r²SCAN gives interstitial H at the metastable form of the coincidence interface of Al-terminated θ-CuAl2(001) with Ta-terminated WC-type TaN(0001) (ground-state interstitial site, one solute per 1.08 nm² of interface, 3:15 surface-cell match, rotation angle 15°, TaN under 0.1% and -3.7% in-plane strain) (remark: not checked against measurements; an idealized interface, with no sites tried inside the TaN; the clean interface may be only metastable) a solute segregation energy from a bulk interstitial position in CuAl2 (negative for binding) of -0.42 eV.